According to DFT (PBEsol), Mn$_3$AgZn$_2$ (Cmmm) has a net spin moment of 1.60 μ_B/atom.
According to DFT (PBE), Cd$_6$S$_3$Se$_2$Te (P4/mmm) has a crystallographic density D$_x$ of 6.301 g/cc, an avg. NN distance r$_{NN}$ of 2.789 Å, a lattice constant a of 4.034 Å, a lattice parameter c of 17.11 Å and a mean distance d$_{avg}$ of the 6 nearest atoms from the Cd site of 2.852 Å.
According to r2SCAN+D3(BJ), WSe$_3$ (P4/ncc) ((001) plane strained biaxially by -0.5%) has a direction-averaged hole mass m$_h$ (harmonic mean) of 1.345 m_e, an elastic strain energy of 0.699 meV per atom and an average in-plane normal stress (+ tensile, − compressive) of -0.756 GPa.
At the DFT (PBE) level, SnGeS2 (P4/mmm) shows a lowest ω$_{opt}$(Γ) (< 0 if imaginary) of -167.1 cm^-1.